Au segregated to a substitutional site at the Σ5 (210)[001] STGB in fcc Cu, one Au atom per 0.14 nm² of boundary, pulled along its normal at 0 K with the lateral lattice held, 30-site bicrystal 3.6 Å across at its narrowest with boundaries 12 Å apart; DFT-PBEsol (remark: not checked against measurements; too small to tell from the scatter between runs); change in the ideal tensile strength from the clean boundary's: -1.7 %